Simulation summary

PBEsol + Boltzmann transport predicts that MoIr3 [P6_3/mmc] (remark: the same calculation in r2SCAN missed its lab check) has a phonon-limited resistivity at 373 K (along a) of 17.5 μΩ cm, a phonon-limited resistivity at 373 K (along c) of 17.0 μΩ cm and a phonon-limited resistivity at 373 K (averaged over directions) of 17.3 μΩ cm. B3LYP-D4/C-PCM gives the third intermediate in the aqueous cleavage of the Si-N bond of Si(NH2)3-NHSiF3 (a cluster model of silicon nitride) by water (helped by H3PO4) (3 further explicit waters, etchant at 1 mol/L, associative path; at this point: adduct) a Si-N distance (bond to the leaving group) of 1.754 Å, a Si-O distance (new bond) of 1.665 Å and an angle between the new bond and the bond to the leaving group of 113 degrees. GGA-PBEsol predicts that SrPdCd2 [Cmcm] (r2SCAN structure, axes a < c < b) has a ballistic conductance per area (across the (001) plane) of 0.572 ×10¹⁵ S/m², a ballistic conductance per area (across the (100) plane) of 0.488 ×10¹⁵ S/m², a ballistic conductance per area (across the (010) plane) of 0.322 ×10¹⁵ S/m², a ballistic conductance per area (across the (110) plane) of 0.488 ×10¹⁵ S/m², a ballistic conductance per area (across the (101) plane) of 0.532 ×10¹⁵ S/m² and a ballistic conductance per area (across the (011) plane) of 0.514 ×10¹⁵ S/m². ωB97M-V//r2SCAN+rVV10 with a CCSD(T) cluster correction predicts that the reaction O-AlMe(OiPr)* + H2O → O-Al(OH)(OiPr)* + CH4 (co-reactant's ligand exchange; following O-H* + AlMe2(OiPr) → O-AlMe(OiPr)* + CH4; the grafted Al is bonded to one O and one OH of the surface) on α-cristobalite SiO2(101) with 4.9 single silanols per nm² (1.63 nm² cell) (remark: r2SCAN+rVV10 missed its lab check on barriers; a lower path may exist) has an activation barrier (from the adsorbed state) of 1.35 eV, a transition-state energy (relative to the separated reactants) of 0.55 eV and a reverse barrier (from the adsorbed products) of 2.18 eV. rev-vdW-DF2 predicts that an ordered monolayer of the phosphonic acid C6H7O3P (R-PO(OH)2 → RPO3H* + H*, R = phenyl, H* on a surface anion) on α-Al2O3 (surface orientation (0001), no adsorbates) (5.11 molecules per nm², 2 per cell) (remark: protons moved, so the layer isn't quite the equation's product; includes a rearrangement of the surface) has a mean number of bonds to the surface of 3 per molecule and a mean bond length from the molecule's O to the surface's Al of 1.89 Å. HSE gives the H_i-O_i complex in InGaZnO4 [P2/m] (Ga and Zn ordered in rows, charge 0, spin 1/2, about C1 symmetry, nucleus: O with 1 Ga at 1.84 Å and 2 Zn at 1.95 to 2.02 Å, 2.33 Å from the atom with the most spin) (remark: this charge is never the stable one) a principal ¹⁷O hyperfine value (smallest in size) of -25.7 MHz, a principal ¹⁷O hyperfine value (middle in size) of -26.0 MHz, a principal ¹⁷O hyperfine value (largest in size) of -122 MHz and a core-polarization part of the isotropic ¹⁷O hyperfine coupling of 27.1 MHz. r2SCAN-D4//ωB97X-D3(BJ) predicts that Cl⁺ fragment ion production via e⁻ + TaCl5(CO) → TaCl4(CO) + Cl⁺ + 2e⁻ in the gas phase (remark: not checked against measurements) has a thermochemical threshold energy at 0 K of 16.52 eV. DFT-LDA gives Ce-doped monoclinic HfO2 (space group P21/c), 6.25% of cation sites, with the dopants filling adjacent cation planes one after another normal to the b axis of the polar phase (stress-free, Hf30Ce2O64 cell) a shortest edge of the pseudocubic cell of 5.079 Å, a middle edge of the pseudocubic cell of 5.164 Å and a longest edge of the pseudocubic cell of 5.230 Å.